{"compound": "amorphous InGaZnO4 (cooled at 3 K/ps)", "system": "O atom (bonded to 2 In, 1 Ga and 1 Zn; 3.13 Å from the defect) at an O vacancy (charge 0; the missing O was bonded to 2 In and 1 Ga; nearest metals Ga at 1.6 Å, In at 1.8 Å, In at 2.4 Å, Ga at 3.3 Å and Zn at 3.4 Å)", "method": "r2SCAN", "remark": "not checked against measurements; a learned potential made the glass; with the core hole its sign may differ", "initial-state O 1s core-level binding energy shift relative to the O average in the defect-free film [eV]": 0.01, "initial-state contribution to the O 1s binding energy shift, referenced to the same atom with no defect present [eV]": 0.05}